Simulation summary

diamond cubic Si (space group Fd-3m), Zn on Si's site next to interstitial F, charge -1, C1 symmetry | HSE06 at r2SCAN's lattice | bond length F-Si (at the defect, 64-site cell, one k-point) 1.631 Å
SiO2(101) (α-cristobalite, OSiMe3: 2.4 nm⁻², OH: 2.4 nm⁻²), F atom (bonded to Si of the surface; accepting an H bond from O) of reacted SiF4 (split into CH3F3Si (with CH3 from the slab, with no bond to the surface) and F (on Si)), θ = 0.61 nm⁻² | r2SCAN+rVV10 (remark: one of several forms of this termination; other products may be lower) | bond length F-Si (to the surface) 1.62 Å | hydrogen-bond length from H to its acceptor (accepted from O) 1.84 Å | height above the adsorbate-free surface's top heavy atom -1.6 Å